{"formula": "Ta5Co", "sg": "P4/mmm, tetragonal", "xc": "GGA-PBEsol", "elastic constant C33 [GPa]": 285.7, "elastic constant C44 [GPa]": 58.70, "Poisson's ratio (Hill average)": 0.391, "longitudinal speed of sound in a polycrystal [km/s]": 4.197, "transverse speed of sound in a polycrystal [km/s]": 1.775, "elastic Debye temperature [K]": 235.3}
{"formula": "ScNi2TaO6", "sg": "R3, rhombohedral", "xc": "HSE06 hybrid DFT", "elastic constant C33 [GPa]": 289.3, "elastic constant C44 [GPa]": 91.38, "largest spin moment on one atom [μB]": 1.722, "Poisson's ratio (Hill average)": 0.304, "longitudinal speed of sound in a polycrystal [km/s]": 6.747, "transverse speed of sound in a polycrystal [km/s]": 3.583}